Simulation summary

## amorphous SiO2 slab carrying 4.1 F atoms per nm² of surface, etch step (*O)2SiF2 + CHF3(g) → (*O)SiF3 + *OCHF2 (CHF3 breaking the Si-O back bond), site: Si, initial bonds: F 1.56 Å, F 1.58 Å, O 1.60 Å, O 1.61 Å, bond broken: 1.61 Å, cell area: 1.45 nm²
rev-vdW-DF2//r2SCAN+rVV10 results
remark: r2SCAN+rVV10 missed its lab check on barriers; one patch of a glass that a learned potential made; one site of one small amorphous model; the surface is metastable, as it has a lower form
energy barrier from the adsorbed reactants to the transition state: 2.46 eV
transition state energy ETS referenced to the free reactants: 2.17 eV
ΔE‡_rev: 2.28 eV
overall barrier height (largest energy of any state relative to any preceding state): 2.46 eV

## amorphous InGaZnO4 with a low mass density of 5.24 g cm⁻³, O atom (bonded to 1 In, 1 Ga and 1 Zn; to 2 In, 1 Ga and 1 Zn without the defect; 2.59 Å from the defect) at an O vacancy holding one H (charge +1; as H on metal; the missing O was bonded to 2 Ga and 1 Zn; nearest metals Ga at 1.7 Å, Zn at 1.8 Å, Ga at 2.8 Å, Zn at 3.4 Å and Ga at 3.7 Å)
LAK on r2SCAN geometries results
remark: such values missed their lab check; a learned potential made the glass; the structure isn't a minimum in HSE06; includes a lasting rearrangement of the glass
C_Q (e²qQ/h) of ¹⁷O: 4.73 MHz